According to r2SCAN+rVV10 shifted to the HSE06 gap, CH6BeBr3P (Pc, no. 7) has a photon energy at which the direct absorption coefficient reaches 1 μm⁻¹ of 6.03 eV, a theoretical absorption onset relative to the band gap of 0.15 eV, a photon energy at which the direct absorption coefficient reaches 10 μm⁻¹ of 6.37 eV, a 589 nm absorption coefficient due to k-conserving transitions of 0.00 per μm and a limiting efficiency of a 0.5-micrometre-thick solar cell based on the direct absorption spectrum of 0.0 %.